SnZnPF (P4/mmm) by LDA+U -> cell volume per atom 18 Å³ per atom